Relaxed structures from a DFT study of SiF3I adsorbed on Si-terminated HfSi(210) (axes b < c < a)

They can include metastable forms and reference structures, such as a clean host or a free molecule. Learned potentials proposed many of the starting structures, and made any amorphous part.

A slab (F3Hf24ISi25), relaxed in rev-vdW-DF2 with the first 20 atoms held:
53
Lattice="11.48 0 0 -4.7718 9.3161 0 0 0 25" pbc="T T F"
Si 0.788 1.233 6
Si 4.815 4.577 6
Si -1.598 5.891 6
Si 2.429 9.235 6
Hf 9.566 1.217 6.156
Hf 3.223 2.393 6.156
Hf 7.18 5.875 6.156
Hf 0.837 7.051 6.156
Hf 6.514 2.595 6.669
Hf 0.172 3.771 6.669
Hf 4.129 7.253 6.669
Hf -2.214 8.428 6.669
Si 4.923 0.411 6.825
Si 8.95 3.754 6.825
Si 2.537 5.069 6.825
Si 6.564 8.412 6.825
Si 2.329 3.303 8.543
Si 7.395 4.618 8.543
Si -0.057 7.961 8.543
Si 5.009 9.276 8.543
Hf 4.686 4.616 8.747
Hf 0.738 1.109 8.762
Hf -1.648 5.766 8.762
Hf 2.299 9.273 8.759
Hf 4.027 1.34 9.241
Hf 1.647 5.996 9.243
Hf 6.789 7.141 9.248
Hf 9.177 2.484 9.251
Si 6.45 2.531 9.358
Si 0.077 3.757 9.351
Si 4.063 7.188 9.371
Si -2.308 8.416 9.351
Hf 2.234 3.33 11.178
Hf 7.368 4.531 11.192
Hf -0.149 7.997 11.182
Hf 4.979 9.192 11.187
Si 4.943 3.324 11.333
Si -0.152 2.074 11.359
Si -2.534 6.736 11.353
Si 2.562 7.981 11.355
Hf 1.593 0.09 11.629
Hf 6.739 1.244 11.624
Hf -0.802 4.74 11.629
Hf 4.361 5.9 11.68
Si 1.581 5.851 12.046
Si 6.662 7.218 12.04
Si 3.993 1.196 12.061
Si 9.035 2.542 12.066
I 4.041 5.591 14.692
F 7.29 4.713 14.845
Si 6.316 5.686 15.629
F 6.914 7.151 15.606
F 6.258 5.205 17.138

A slab (F3Hf24ISi25), relaxed in rev-vdW-DF2 with the first 20 atoms held:
53
Lattice="11.48 0 0 -4.7718 9.3161 0 0 0 25" pbc="T T F"
Si 0.788 1.233 6
Si 4.815 4.577 6
Si -1.598 5.891 6
Si 2.429 9.235 6
Hf 9.566 1.217 6.156
Hf 3.223 2.393 6.156
Hf 7.18 5.875 6.156
Hf 0.837 7.051 6.156
Hf 6.514 2.595 6.669
Hf 0.172 3.771 6.669
Hf 4.129 7.253 6.669
Hf -2.214 8.428 6.669
Si 4.923 0.411 6.825
Si 8.95 3.754 6.825
Si 2.537 5.069 6.825
Si 6.564 8.412 6.825
Si 2.329 3.303 8.543
Si 7.395 4.618 8.543
Si -0.057 7.961 8.543
Si 5.009 9.276 8.543
Hf 2.3 9.274 8.747
Hf 0.739 1.107 8.762
Hf 4.685 4.615 8.759
Hf -1.647 5.766 8.762
Hf 4.033 1.339 9.243
Hf 9.175 2.483 9.248
Hf 1.642 5.998 9.241
Hf 6.791 7.143 9.252
Si 6.449 2.53 9.371
Si 0.078 3.758 9.351
Si 4.065 7.189 9.358
Si -2.308 8.415 9.351
Hf 2.237 3.339 11.182
Hf 7.365 4.534 11.188
Hf -0.152 7.988 11.178
Hf 4.982 9.189 11.192
Si 2.558 7.982 11.334
Si -0.148 2.078 11.353
Si 4.948 3.323 11.353
Si -2.538 6.732 11.359
Hf 1.584 0.082 11.629
Hf -0.793 4.748 11.63
Hf 4.353 5.902 11.625
Hf 6.747 1.243 11.68
Si 3.967 1.193 12.045
Si 9.047 2.56 12.041
Si 1.607 5.854 12.06
Si 6.649 7.2 12.066
I 6.417 0.947 14.691
F 9.665 0.07 14.85
Si 8.693 1.05 15.626
F 9.29 2.515 15.59
F 8.634 0.582 17.139

A slab (F3Hf24ISi25), relaxed in rev-vdW-DF2 with the first 20 atoms held:
53
Lattice="11.48 0 0 -4.7718 9.3161 0 0 0 25" pbc="T T F"
Si 0.788 1.233 6
Si 4.815 4.577 6
Si -1.598 5.891 6
Si 2.429 9.235 6
Hf 9.566 1.217 6.156
Hf 3.223 2.393 6.156
Hf 7.18 5.875 6.156
Hf 0.837 7.051 6.156
Hf 6.514 2.595 6.669
Hf 0.172 3.771 6.669
Hf 4.129 7.253 6.669
Hf -2.214 8.428 6.669
Si 4.923 0.411 6.825
Si 8.95 3.754 6.825
Si 2.537 5.069 6.825
Si 6.564 8.412 6.825
Si 2.329 3.303 8.543
Si 7.395 4.618 8.543
Si -0.057 7.961 8.543
Si 5.009 9.276 8.543
Hf 4.685 4.614 8.75
Hf 0.739 1.107 8.766
Hf -1.645 5.764 8.757
Hf 2.297 9.271 8.753
Hf 4.027 1.339 9.239
Hf 9.177 2.486 9.248
Hf 1.641 5.996 9.233
Hf 6.795 7.145 9.25
Si 6.449 2.526 9.351
Si 0.075 3.757 9.366
Si 4.065 7.185 9.35
Si -2.301 8.413 9.356
Hf 2.238 3.329 11.175
Hf 7.369 4.523 11.185
Hf -0.153 7.989 11.232
Hf 4.984 9.182 11.186
Si 4.951 3.331 11.344
Si -2.541 6.724 11.323
Si 2.567 7.978 11.348
Si -0.156 2.074 11.358
Hf 1.582 0.087 11.624
Hf 6.733 1.242 11.616
Hf 4.362 5.904 11.617
Hf -0.797 4.736 11.69
Si 3.972 1.228 12.039
Si 1.637 5.831 12.014
Si 9.022 2.523 12.051
Si 6.66 7.199 12.071
F -0.911 4.864 14.121
I -0.392 8.145 14.487
Si -0.306 5.834 15.278
F 1.136 5.283 15.618
F -1.237 5.582 16.534

A slab (F3Hf24ISi25), relaxed in rev-vdW-DF2 with the first 20 atoms held:
53
Lattice="11.48 0 0 -4.7718 9.3161 0 0 0 25" pbc="T T F"
Si 0.788 1.233 6
Si 4.815 4.577 6
Si -1.598 5.891 6
Si 2.429 9.235 6
Hf 9.566 1.217 6.156
Hf 3.223 2.393 6.156
Hf 7.18 5.875 6.156
Hf 0.837 7.051 6.156
Hf 6.514 2.595 6.669
Hf 0.172 3.771 6.669
Hf 4.129 7.253 6.669
Hf -2.214 8.428 6.669
Si 4.923 0.411 6.825
Si 8.95 3.754 6.825
Si 2.537 5.069 6.825
Si 6.564 8.412 6.825
Si 2.329 3.303 8.543
Si 7.395 4.618 8.543
Si -0.057 7.961 8.543
Si 5.009 9.276 8.543
Hf 0.739 1.106 8.767
Hf 4.686 4.613 8.754
Hf -1.646 5.765 8.758
Hf 2.3 9.271 8.753
Hf 4.029 1.338 9.244
Hf 9.18 2.487 9.246
Hf 1.64 5.995 9.243
Hf 6.793 7.143 9.249
Si 6.451 2.527 9.354
Si 0.079 3.755 9.367
Si 4.065 7.185 9.355
Si -2.305 8.414 9.353
Hf 2.243 3.328 11.184
Hf 7.368 4.527 11.19
Hf -0.145 7.994 11.18
Hf 4.987 9.186 11.186
Si -2.535 6.73 11.337
Si -0.146 2.075 11.361
Si 4.95 3.321 11.358
Si 2.568 7.981 11.351
Hf 1.593 0.085 11.629
Hf 6.738 1.24 11.62
Hf 4.362 5.902 11.623
Hf -0.792 4.751 11.687
Si 9.034 2.523 12.035
Si 1.629 5.847 12.048
Si 3.993 1.188 12.065
Si 6.658 7.204 12.062
F 7.383 4.45 14.745
I -0.781 5.11 14.723
F 8.784 2.467 15.618
Si 8.66 4.043 15.59
F 8.437 4.546 17.076

A slab (F3Hf24ISi25), relaxed in rev-vdW-DF2 with the first 20 atoms held:
53
Lattice="11.48 0 0 -4.7718 9.3161 0 0 0 25" pbc="T T F"
Si 0.788 1.233 6
Si 4.815 4.577 6
Si -1.598 5.891 6
Si 2.429 9.235 6
Hf 9.566 1.217 6.156
Hf 3.223 2.393 6.156
Hf 7.18 5.875 6.156
Hf 0.837 7.051 6.156
Hf 6.514 2.595 6.669
Hf 0.172 3.771 6.669
Hf 4.129 7.253 6.669
Hf -2.214 8.428 6.669
Si 4.923 0.411 6.825
Si 8.95 3.754 6.825
Si 2.537 5.069 6.825
Si 6.564 8.412 6.825
Si 2.329 3.303 8.543
Si 7.395 4.618 8.543
Si -0.057 7.961 8.543
Si 5.009 9.276 8.543
Hf 2.3 9.274 8.748
Hf 0.738 1.109 8.761
Hf 4.685 4.615 8.758
Hf -1.648 5.767 8.763
Hf 4.032 1.339 9.237
Hf 1.642 5.998 9.24
Hf 9.173 2.484 9.254
Hf 6.792 7.144 9.253
Si 6.448 2.53 9.371
Si 0.076 3.759 9.351
Si 4.064 7.189 9.356
Si -2.308 8.416 9.351
Hf 2.238 3.338 11.18
Hf 7.364 4.537 11.189
Hf -0.152 7.992 11.185
Hf 4.983 9.188 11.185
Si 2.557 7.982 11.335
Si -0.148 2.079 11.353
Si 4.949 3.324 11.357
Si -2.537 6.735 11.361
Hf 1.586 0.087 11.626
Hf -0.792 4.75 11.628
Hf 4.353 5.904 11.623
Hf 6.745 1.242 11.681
Si 3.971 1.199 12.032
Si 9.048 2.565 12.053
Si 1.609 5.852 12.056
Si 6.648 7.205 12.069
I 7.033 1.062 14.722
F -0.177 8.041 14.739
Si 4.986 0.009 15.579
F 3.764 1.013 15.595
F 0.488 8.866 17.071
